DFT results

With DFT-r2SCAN, we obtain for P2SSnTi4 (space group P-6m2, hexagonal) a Bader volume averaged over Ti sites of 10.3 Å^3, a Bader volume averaged over Sn sites of 28.7 Å^3, a Bader volume averaged over P sites of 21.2 Å^3 and a Bader volume averaged over S sites of 21.6 Å^3.

With DFT-r2SCAN, we obtain for NiAl2Si2 (space group Immm) a lightness (L*) of 78, an a* coordinate in CIELAB color space of 0.00, a colour coordinate b* of -2 and a CIE 1976 a,b chroma of 2.